Simulation summary

SevenNet-l3i5 (machine-learned potential) gives a 2D sheet of Sb2STe2 (isotropic in-plane strain of +0.75%) a wavenumber of the lowest-lying optical phonon at the Brillouin zone centre (negative if imaginary) of 31.12 cm-1. DFT-PBEsol predicts that In5GaBi6 (P-4m2) has a wavenumber of the lowest-lying optical phonon at the Brillouin zone centre (negative if imaginary) of 23.67 cm-1. PET-MAD-S 1.6 (machine-learned potential) gives Ga5AsSb4 (R3m, no. 160) a wavenumber of the lowest-lying optical phonon at the Brillouin zone centre (negative if imaginary) of 35.57 cm-1. DFT-PBEsol gives GeSi2N4 (R3m) a wavenumber of the lowest-lying optical phonon at the Brillouin zone centre (negative if imaginary) of 217.2 cm-1, an average high-frequency dielectric constant of 5.755, a polarization-averaged long-wavelength refractive index of 2.399 and a refractive index difference ne − no of 0.035. PET-MAD-S 1.6 (machine-learned potential) gives HfMo3N4 (P-3m1) a wavenumber of the lowest-lying optical phonon at the Brillouin zone centre (negative if imaginary) of 105.8 cm-1. DFT-PBEsol predicts that Al2PAs (R3m, no. 160) has a wavenumber of the lowest-lying optical phonon at the Brillouin zone centre (negative if imaginary) of 85.16 cm-1, an average high-frequency dielectric constant of 8.905, a polarization-averaged long-wavelength refractive index of 2.984 and a refractive index difference ne − no of -0.002. revPBE predicts that Al2NP (R3m, no. 160) (under biaxial strain of +0.75% in the (0001) plane) has a wavenumber of the lowest-lying optical phonon at the Brillouin zone centre (negative if imaginary) of 151.8 cm-1. SevenNet-0 (machine-learned potential) predicts that β-cobalt aluminide (+3% strain applied along the [111] axis) has a wavenumber of the lowest-lying optical phonon at the Brillouin zone centre (negative if imaginary) of 209.8 cm-1.